Computed values

[HSE06 on r²SCAN geometries] InGaZnO4 (amorphous, quench rate = 270 K/ps), O atom (bonded to 1 In, 1 Ga and 1 Zn; 3.77 Å from the defect) at an O vacancy holding one H (charge -1; as H on metal; the missing O was bonded to 2 In and 1 Zn; nearest metals In at 1.9 Å, In at 2.0 Å, In at 2.6 Å, Ga at 3.2 Å and Ga at 3.3 Å) (remark: such values missed their lab check; a learned potential made the glass; metals trap two of the electrons, and in HSE06 such forms are almost never as stable as charge +1; includes a lasting rearrangement of the glass): quadrupole coupling C_Q of ¹⁷O = 5.13 MHz